Calculated properties

Ru3Al2Si (Cmmm), (110) surface
functional: r2SCAN meta-GGA
work function φ: 4.30 eV

NiTi4S8 (C2/m)
functional: r2SCAN meta-GGA
rigidity modulus: 47 GPa
E: 113 GPa

lithium thiocyanate (Pnma)
functional: HSE06 hybrid DFT
calculated VBM–CBM gap: 4.68 eV

ScHBr2 (P63/mmc)
functional: r2SCAN meta-GGA
average volume per atom: 20.3 Å³ per atom

W5Mn4Ru(103) surface (P4/mmm)
functional: r2SCAN meta-GGA
work function φ: 4.33 eV

AgZn2AlTe4 (I-42m), (102) surface
functional: r²SCAN+rVV10
surface energy: 0.45 J m⁻²

magnesium selenate (Pnma)
functional: HSE06 hybrid DFT
calculated VBM–CBM gap: 5.63 eV

TaMn3 (P3m1)
functional: PBEsol+DMFT at 600 K with a fixed double counting
magnetic-ion character at the poorer band edge in DMFT, set to 0 if gapless or if a wide band determines the gap: 0.00 %
average long-lived magnetic moment of the Mn atoms from DMFT: 1.26 Bohr magnetons

Y2Co3Al9 (Cmcm)
functional: r2SCAN meta-GGA
theoretical density: 4.57 g/cc
E_compound − E_competing phases: -5 meV per atom
cohesion energy: 4.44 eV atom⁻¹
total DOS at the Fermi energy: 0.41 per eV per atom

strontium disulfide (I4/mcm)
functional: diffusion Monte Carlo on cohesion (with LDA's fixed nodes, against r²SCAN+rVV10)
DMC correction to the cohesive energy: -0.21 eV atom⁻¹

Ga2SnO4 (Ama2)
functional: r2SCAN meta-GGA
theoretical density: 5.12 g/cc
E_compound − E_competing phases: 69 meV per atom
cohesion energy: 4.72 eV atom⁻¹

Zr4AlC3 (P63/mmc)
functional: r2SCAN meta-GGA
ΔHf: -0.89 eV atom⁻¹

Li2CaI4 (P4122)
functional: r²SCAN+rVV10
average volume per atom: 34.5 Å³ per atom

Al2CS (I-42d)
functional: AFQMC on the volume (with the RPA's size correction and r²SCAN's curve)
B0 (AFQMC): 118.1 GPa
AFQMC atomic volume: 15.25 Å³ per atom

Mg2Ge3O8 (C2/m)
functional: r2SCAN meta-GGA
rigidity modulus: 65 GPa
E: 171 GPa

SmYS2 (R-3m)
functional: r2SCAN meta-GGA
average volume per atom: 21.9 Å³ per atom

NbRu2 (P63/mmc)
functional: r2SCAN meta-GGA
bulk modulus: 264 GPa

Ba3SrSn2O6(0001) surface (P-3m1)
functional: r2SCAN meta-GGA
ionization energy: 3.63 eV

Cs2VF5 (Pnma)
functional: r²SCANh
average volume per atom: 18.6 Å³ per atom

TlMnF6 (P-1)
functional: r²SCAN+U
calculated VBM–CBM gap: 1.66 eV

Ca2GaSbS5(100) surface (Pnma)
functional: r²SCAN+rVV10
remark: perhaps lowered by a distortion
surface energy: 0.36 J m⁻²

antifluorite lithium oxide
functional: the RPA on formation and cohesion (on r²SCAN's orbitals)
cohesive energy in the random-phase approximation: 3.82 eV atom⁻¹
RPA energy of formation ΔEf: -2.047 eV atom⁻¹
expt.: cohesive energy 279.5 kcal/mol, or 4.04 eV per atom (atomization energy per formula unit), formation enthalpy -142.4 kcal/mol (fluorite type, 298 K)

Al6C3N2 (R-3m)
functional: r2SCAN meta-GGA
ΔHf: -0.63 eV atom⁻¹

AgCr3O8 (C2/m)
functional: r²SCAN+U
bulk modulus: 53 GPa